DFT results

Compound; System; Functional; Remark; Energy difference between substitutional N and the most stable state of N there [eV]; Excess energy of N on an interstitial site over the most favorable N configuration there [eV]
N diffusion along the coincidence interface of Rh(111) with N-terminated wurtzite AlN(000-1); 4:3 supercell match, relative rotation 30°, with the strain (-0.1% and -0.1%) applied to AlN; DFT-PBEsol; "the same calculation in r2SCAN missed its lab check; an idealized interface"; 0.01; 0.00
N diffusion along the Σ5 twist grain boundary on the (001) plane of fcc Ir; -; DFT-PBEsol; the same calculation in r2SCAN missed its lab check; 0.99; 0.00
nitrogen diffusing along a symmetric Σ3 (112)[1-10] tilt boundary in FCC rhodium; -; DFT-r2SCAN; this method missed its lab check; 1.10; 0.00
N diffusion along the coincidence interface of Ir(111) with Ti-terminated TiN(111); matched at 16:13 surface cells, rotated by 13.9°, TiN strained by 0.8% and 0.8%; RPBE; "the same calculation in r2SCAN missed its lab check; an idealized interface"; 0.81; 0.00